Calculated properties

Q: What does DD-RSH-CAM give for interstitial Li in Bi3SbTe6 (R-3m) (an ordered alloy)?
A: The minimum Li–Te interatomic distance in charge state +1 is 2.89 Å.